Calculated properties

[rev-vdW-DF2] cyclo[C(C)CCHCHCH]* on Al/Sc-terminated Al3Sc(111): shortest C-Al distance (adsorbate C, surface Al) = 1.95 angstrom, shortest C-Sc distance (adsorbate C, surface Sc) = 2.19 angstrom, maximum C-C bond length within the adsorbate = 1.49 angstrom, adsorbate C–H bond length = 1.09 angstrom
[rev-vdW-DF2] ring-closed CCHCHCHCH adsorbed on the aluminum-terminated (100) face of RuAl: shortest C-Al distance (adsorbate C, surface Al) = 2.02 angstrom, maximum C-C bond length within the adsorbate = 1.44 angstrom, longest C–H bond in the adsorbed species = 1.10 angstrom
[rev-vdW-DF2] adsorbed Al(CH3)3I on the Al-terminated γ-TiAl(110) surface: shortest C-Al distance (adsorbate C, surface Al) = 2.46 angstrom, shortest I-Al distance (adsorbate I, surface Al) = 2.76 angstrom, longest Al–C bond in the adsorbed species = 2.05 angstrom, adsorbate Al–I bond length = 2.85 angstrom
[rev-vdW-DF2] CH2CC adsorbed on Al-terminated Al3Ti(110): shortest C-Al distance (adsorbate C, surface Al) = 1.98 angstrom, shortest C-Ti distance (adsorbate C, surface Ti) = 2.16 angstrom, maximum C-C bond length within the adsorbate = 1.42 angstrom, adsorbate C–H bond length = 1.10 angstrom
[rev-vdW-DF2] CH3CHCHC* on Al-terminated θ-CuAl2(001): shortest C-Al distance (adsorbate C, surface Al) = 2.00 angstrom, maximum C-C bond length within the adsorbate = 1.53 angstrom, longest C–H bond in the adsorbed species = 1.11 angstrom